compound	case	functional	remark	result
OH-terminated α-cristobalite SiO₂(101), 4.9 single SiOH/nm²	reaction O-Cr(C5H5)* + H2O → O-Cr(OH)* + CpH (co-reactant's ligand exchange; following O-H* + CrCp2 → O-Cr(C5H5)* + CpH; the grafted Cr is bonded to one O and one OH of the surface), lateral cell area of 1.63 nm²	transition-state theory on rev-vdW-DF2//r2SCAN+rVV10	r2SCAN+rVV10 missed its lab check on barriers; a lower path may exist; the products lie above the transition state	log10 of the rate coefficient in s⁻¹ for crossing the barrier out of the adsorbed state at 300 °C 4.3; log10 of the rate coefficient in s⁻¹ for crossing the barrier out of the adsorbed state at 400 °C 5.4
mono-Cl-terminated Si(111), one Cl per top-layer Si	etch step Cl(g) → Cl (on the site's own Si), with the surface's Si-Si and Si-Si (the named bond) parted, and Si-Cl formed (the first reaction of Cl• near the Si-Si back bond of (*Si)2SiCl2; once the site has reacted with 1 Cl2), A = 1.15 nm² per surface cell	transition-state theory on r2SCAN+rVV10	this method missed its lab check on barriers; an adsorbed atom starts beneath the surface; another bond may react more easily; includes the strain of a crowded layer; semilocal DFT tends to lower or remove radicals' barriers	log10 of the unimolecular rate constant in s⁻¹ at 25 °C, adsorbed state to transition state 7.4; log10 of the unimolecular rate constant in s⁻¹ at 250 °C, adsorbed state to transition state 9.4; log10 of the unimolecular rate constant in s⁻¹ at 600 °C, adsorbed state to transition state 10.5
clean Ge(111)-2×2 with adatoms	reaction InCl3(g) → InCl2* + Cl* (dissociative adsorption; InCl2 goes to the Ge rest atom and Cl to the Ge adatom) at an adatom and the nearest rest atom (bare Ge and bare Ge), 1.66 nm² cell	transition-state theory on RPBE//r2SCAN+rVV10	r2SCAN+rVV10 missed its lab check on barriers; the saddle may be that of another motion	log10 of the rate coefficient in s⁻¹ for crossing the barrier out of the adsorbed state at 300 °C 11.1; log10 of the rate coefficient in s⁻¹ for crossing the barrier out of the adsorbed state at 400 °C 11.2; log10 of the rate coefficient in s⁻¹ for crossing the barrier out of the adsorbed state at 500 °C 11.4
β-Si₃N₄(0001) (NH₂: 6.0/nm², NH: 6.0/nm²)	reaction N-SiH2(NEt2)* + N2H4 → N-SiH2(NHNH2)* + HNEt2 (co-reactant's ligand exchange; following N-H* + SiH2(NEt2)2 → N-SiH2(NEt2)* + HNEt2; the grafted Si is bonded to one NH of the surface), lateral cell size 1.50 nm²	transition-state theory on HSE06-D3(BJ)//r2SCAN+rVV10 with a CCSD(T) cluster correction	r2SCAN+rVV10 missed its lab check on barriers	common logarithm of the rate coefficient in s⁻¹ for reaction from the adsorbed state at T = 300 °C -1.2; common logarithm of the rate coefficient in s⁻¹ for reaction from the adsorbed state at T = 400 °C 0.8